crystal & space group & system & functional & relative energy taking the P3m1 atomic ordering with 20% unlike-species pairs as zero [meV/atom] \\
\hline
InGaSc2N4 & P3m1 & P3m1 order with 40% unlike pairs & DFT-PBEsol & 6.802 \\
Cd4HgS5 & P3m1 & P3m1 order with 10% unlike pairs & PET-OMAD-S (machine-learned potential) & -0.575 \\